DFT results

Calculations on triclinic Fe3Mn2Li3O8 (space group P1) with DFT-r2SCAN yield a magnetisation with spins free to turn of 0.09 T and a lead of the lowest order, collinear or not, over parallel spins of 359 meV per magnetic atom.

Calculations on tetragonal ZrCu2Tl2Te4 (space group P4_2/nnm) (non-spin-polarized) with DFT-r2SCAN yield a formation energy of -0.5 eV per atom.

Calculations on cubic GaCuNi2 (space group Fm-3m) with DFT-r2SCAN yield a density of 9.19 g/cm³, an energy above competing phases of 15 meV/atom, a cohesive energy of 4.25 eV/atom and a states at Fermi level of 0.60 per eV per atom.

With PET-MAD, harmonic (on a structure that the potential relaxed and DFT didn't), we obtain for trigonal C6P2O5 (space group P321) a lowest optical phonon at Γ (negative if imaginary) by a learned potential of -105 cm⁻¹, a highest phonon at Γ without the LO shift by a learned potential of 1457 cm⁻¹, a lowest phonon among the waves that double the cell (negative if imaginary) by a learned potential of -105 cm⁻¹, a most imaginary phonon (negative, or 0 if there is none) by a learned potential of -105 cm⁻¹ and a top of the phonon spectrum by a learned potential of 1462 cm⁻¹.

Calculations on orthorhombic cadmium selenite (space group Pnma) with DFT-r2SCAN yield a density of 5.83 g/cm³, an energy above competing phases of -57 meV/atom and a cohesive energy of 3.54 eV/atom.

With DFT-r2SCAN, we obtain for orthorhombic InNi2La (space group Pmma) a shear modulus of 28.1 GPa and a Young's modulus of 76 GPa.

With r2SCAN+rVV10, we obtain for Mo3Se3S (space group R-3) a density of 6.28 g/cm³, an energy above competing phases of 71 meV/atom, a cohesive energy of 4.80 eV/atom and a states at Fermi level of 0.70 per eV per atom.

With DFT-r2SCAN, we obtain for monoclinic Ni8Cs9O17 (space group C2/m) a volume of 22 Å³ per atom.